First-principles data

- V2ZnB2 (Cmmm): r2SCAN (remark: the magnetic order is undecided) net magnetization 0.00 μB/atom
- Hg₂LiSbF₆ (P1): r2SCAN net magnetization 0.00 μB/atom
- wurtzite GaN (P63mc): HSE06 calculated energy band gap 3.20 eV [experiment: band gap 3.5 eV (wurtzite, 300 K)]
- Pd₂Y (I4/mmm): r2SCAN net magnetization 0.00 μB/atom